Computed values

the reaction 4/3 AlH3(N(CH3)3)(g) + 2 MoOCl3(g) → Mo(s) + MoO2Cl2(g) + 4/3 AlCl3(g) + 4/3 N(CH3)3(g) + 2 H2(g) was studied in optB88-vdW//rev-vdW-DF2 (remark: this method missed its lab check, putting depositions too far uphill), where its electronic reaction energy equals -3.41 eV, its reaction free energy with each gas at 1 bar (200 °C) equals -4.54 eV, its reaction free energy with each gas at 1 bar (300 °C) equals -4.76 eV and its reaction free energy with each gas at 1 bar (400 °C) equals -4.97 eV.

Within rev-vdW-DF2, the reaction RuOF4(g) + 1/2 CH3CH(CH3)OH(g) → Ru(s) + 3/2 CF2O(g) + 3/2 H2(g) + HF(g) (remark: this method missed its lab check, putting depositions too far uphill) is found to have an electronic reaction energy of -1.65 eV, a reaction free energy with each gas at 1 bar (200 °C) of -3.51 eV, a reaction free energy with each gas at 1 bar (300 °C) of -3.82 eV and a reaction free energy with each gas at 1 bar (400 °C) of -4.14 eV.